compound, space group, system, method, remark, result
α-cristobalite SiO2(101) with 4.9 single silanols per nm², -, "band of the C-H stretch of CH bonded to two C and Hf (8 modes per cell) at the reacting site after the step O-H* + Hf(MeCp)2Me(OMe) → O-Hf(MeCp)2(OMe)* + CH4, 1.6 nm² cell", r²SCAN+rVV10, such values missed their lab check in r2SCAN+rVV10; the product may have lower forms, intensity-weighted band centre (harmonic) 3245 cm⁻¹; anharmonic wavenumber ν̃_anh (Morse approximation) 3123 cm⁻¹; harmonic wavenumber with deuterium substituted for hydrogen 2405 cm⁻¹
diamond cubic Si, Fd-3m, "interstitial C next to interstitial O, charge +1, Cs symmetry, local vibrational mode: the highest of 4", DFT-r2SCAN, -, "mode frequency (harmonic) 1067 cm⁻¹; ω_harm (64-site cell, 1 k-point) 1069 cm⁻¹; harmonic vibrational wavenumber after ¹²C → ¹³C isotopic substitution of the defect's C 1031 cm⁻¹; ω_harm (¹⁶O→¹⁸O at defect O) 1065 cm⁻¹; harmonic vibrational frequency with silicon-30 substituted for silicon-28 at a site 1.80 Å from the defect's carbon atom 1064 cm⁻¹"